Q: What does hybrid DFT (HSE06) give for a Mn_i center in tetragonal rutile SnO2 (remark: this charge state isn't settled)?
A: The minimum Mn–O interatomic distance in charge state +4 is 1.83 Å, the minimum Mn–O interatomic distance in charge state +3 is 1.83 Å and the minimum Mn–O interatomic distance in charge state +2 is 1.95 Å.

Task: estimate the B2GP-PLYP-D3(BJ)//ωB97X-D3(BJ) result for the gas-phase dissociative electron attachment e⁻ + c-C3H6 → C3H5⁻ (SMILES [CH]1CC1) + H (parent molecule: cyclopropane) (remark: not checked against measurements).
Answer: thermodynamic threshold energy at 0 K 4.27 eV

Q: What does r2SCAN+rVV10 give for the reaction [O]* + MoO2Cl2 → Cl* + [O]MoO2Cl* at a full inhibitor layer of acetic acid (bound by AcOH → C2H3O* + O* + ½ H2; 3.9 per nm²) on Mo(110) (clean surface) (supercell area of 1.54 nm²) (remark: not checked against measurements)?
A: The reaction energy before product desorption, relative to the separated reactants is -1.59 eV and the overall reaction energy, separated reactants to separated products is 3.75 eV.

Task: estimate the DD-PBE0 on HSE06 geometries result for C on Al's site in α-Al2O3 (R-3c) (charge 0, spin 1/2, about C3 symmetry, nucleus: Al with 6 O at 1.83 to 1.97 Å, 2.95 Å from the atom with the most spin, mean of 3 alike).
Answer: ²⁷Al nuclear quadrupole coupling constant (NQCC) 5.62 MHz and site spin magnetisation (Voronoi-cell integration) 0.003 electrons